{"compound": "thermal ALD of Al3Ti on Al-terminated Al3Ti(110) using Ti(CH3)Cl3, Al(CH3)3 and H2 in sequence", "system": "doses: 10 Pa for 2 s then 100 Pa for 10 s then 100 Pa for 10 s, with 5 s purges", "method": "a mean-field microkinetic model on RPBE//rev-vdW-DF2 (worse than guessing on published processes)", "remark": "this model missed its lab check; the model has no sink for the precursor's carbon, so any that stays limits growth; saturation is unsure, as dense layers rebuild the surface; no growth of Al3Ti; that may be false, as this functional puts deposition too far uphill", "net growth per cycle (GPC) of Al at 100 °C [atoms/nm²]": 0.00, "net growth per cycle (GPC) of Ti at 100 °C [atoms/nm²]": 0.00}
{"compound": "aqueous reaction CH3COOH + Ga(OH)2(NHGa(OH)2(H2O))(H2O) → Ga(OH)2(OC(O)(CH3))(H2O) + Ga(OH)2(NH2)(H2O)", "system": "undissociated molecules at 1 mol/L in pure water, no explicit solvent", "method": "ωB97M-V/C-PCM//B3LYP-D4", "remark": "checked against only a few measurements", "Gibbs free energy change for the reaction at 25 °C [kJ mol⁻¹]": -23.4}
{"compound": "gas-phase reaction Al(EtCp) → AlH + cyclo[C(CHCH3)CHCHCHCH]", "method": "r2SCAN+rVV10//PBE0-D3(BJ)", "remark": "the same calculation in ωB97M-V missed its lab check on main-group barriers; the saddle lies below the separated products", "Eyring activation enthalpy at 298 K (single step) [kJ mol⁻¹]": 187.5}
{"compound": "layered hexagonal (held flat) GaN with Gd on 16.7% of the cation sites", "system": "clamped to the wurtzite phase's (0001) plane at -2% biaxial strain, one quasi-random Ga40Gd8N48 cell", "method": "r2SCAN+rVV10", "effective CN of Ga": 3.2, "mean Ga bond length [Å]": 1.859, "effective CN of Gd": 4.2, "mean Gd bond length [Å]": 2.243, "effective CN of N": 2.9, "mean N bond length [Å]": 1.875}
{"compound": "amorphous InGaZnO4", "system": "Ga atom (bonded to 4 O; 3.73 Å from the defect) at an O vacancy holding two H (charge +2; as one H on metal and a hydroxyl; the missing O was bonded to 1 In and 2 Ga; nearest metals Ga at 1.9 Å, Ga at 2.1 Å, In at 2.3 Å, Zn at 2.9 Å and Zn at 3.1 Å)", "method": "DFT-r2SCAN", "remark": "not checked against measurements; a learned potential made the glass; includes a lasting rearrangement of the glass; without the cell's charged background, about 0.2 eV higher per unit of positive charge; with the core hole its sign may differ", "Ga 1s binding energy shift in the initial-state approximation, relative to the Ga mean in the pristine film [eV]": 0.20, "Ga 1s binding energy shift in the initial-state approximation, relative to the same atom without the defect [eV]": 0.06}
{"compound": "F-modified Si(100) (3.4 F atoms/nm² added to the clean p(2×2) buckled-dimer surface)", "system": "recoil ejection of F from the surface, kick along the outward normal to the F atom, which has 1 F-Si bond to the surface and is outermost, 1.18 nm² cell at 0 K, one trajectory after a recoil of 6.846 eV", "method": "r2SCAN molecular dynamics", "out-of-plane kinetic energy of the fluorine atom at 6.76 fs [eV]": 5.20, "out-of-plane kinetic energy of the fluorine atom at 14.9 fs [eV]": 3.29, "out-of-plane kinetic energy of the fluorine atom at 25.24 fs [eV]": 1.94, "out-of-plane kinetic energy of the fluorine atom at 36.06 fs [eV]": 1.30, "out-of-plane kinetic energy of the fluorine atom at 51.62 fs [eV]": 0.94}
{"compound": "silicon dangling bond with two Si neighbors and one O neighbor, near the interface between Si(001) and Al2O3", "system": "0.6 Å into the Si from interface 2, the lower (001) face of Si against Al2O3, total charge 0, reaction: Si• + H2O → Si-OH + H", "method": "RPBE", "remark": "one path at one site in one model; the released atom ends up bonded, not free; not checked against measurements", "initial-state energy relative to the isolated neutral dangling bond and gas-phase H2O [eV]": -0.32}
{"compound": "Ru (0001), bare", "system": "triethylaluminium adsorbed on a full inhibitor layer of (dimethylamino)trimethylsilane (bound by SiMe3(NMe2) → SiC5H14N* + ½ H2; 1.9 per nm²), less one molecule per cell,, 1.57 nm² cell, gas at 10 Pa", "method": "transition-state theory on r2SCAN+rVV10", "remark": "not checked against measurements; with estimated vibrations", "lg θeq for molecular adsorption at 250 °C, with no reactions considered": 0.0}
{"compound": "amorphous TiO2 with 4.1 OH/nm²", "system": "tetrakis(dimethylamido)titanium adsorbed on a full inhibitor layer of bis(dimethylamino)dimethylsilane (bound by SiMe2(NMe2)2 + H* → SiC4H12N* + C2H7N; 2.0 per nm²), less one molecule per cell,, 1.46 nm² cell", "method": "HSE06-D3(BJ)//r2SCAN+rVV10", "remark": "not checked against measurements; one patch of a glass that a learned potential made", "molecular adsorption energy (negative if bound) [eV]": -1.63}
{"compound": "scandium trialuminide(132) surface", "system": "L12 structure, unreconstructed, vicinal to (111), second lowest-energy edge termination in PBEsol at midway chemical potentials, whose least coordinated atom is Al with 6 neighbours, with 0.33 fewer Sc atoms per period than the crystal and its terraces would have", "method": "DFT-PBEsol", "remark": "not checked against measurements", "surface formation energy (chemical potentials midway between the pure elements' limits) [J/m²]": 1.73}
{"compound": "the gas-phase dissociative electron attachment e⁻ + GeMeI2 → GeI2 + CH3⁻", "method": "PBE0-D3(BJ)//ωB97X-D3(BJ)", "remark": "not checked against measurements", "thermodynamic threshold energy at 0 K [eV]": 1.54}
{"compound": "amorphous In-Zn oxide (In:Zn = 1:3)", "system": "O atom (bonded to 2 In and 2 Zn; 3.64 Å from the defect) at an O vacancy (charge 0; the missing O was bonded to 1 In and 3 Zn; nearest metals Zn at 1.7 Å, In at 1.9 Å, Zn at 1.9 Å, Zn at 2.2 Å and Zn at 3.0 Å)", "method": "HSE06 on r2SCAN geometries", "remark": "such values missed their lab check; a learned potential made the glass; it may ionize in a larger cell", "NQCC C_Q for ¹⁷O [MHz]": 3.83}